Compound & System & Method & Remark & Core-level O 1s binding-energy shift (relative to O bonded to C in gaseous CoCp(CO)2) [eV] \\
\hline
clean amorphous InGaZnO₄ & O atom (bonded to C) of intact adsorbed CoCp(CO)2, adsorbed at an areal density of 0.86/nm² & PBEsol ΔSCF on r2SCAN+rVV10 geometries & not checked against measurements; one small patch, and a learned potential made the glass; a bond of the surface opens & -0.05 \\